At the r²SCAN level, orthorhombic BaPt2Sn (space group Pmmn, orthorhombic) shows a Re(ε) at 633 nm of -2.0 and an imaginary dielectric function ε2(633 nm) of 12. At the r²SCAN level, trigonal Ag2Au9Zn4 (space group P-3m1, trigonal) shows a Re(ε) at 633 nm of -20 and an imaginary dielectric function ε2(633 nm) of 9.3.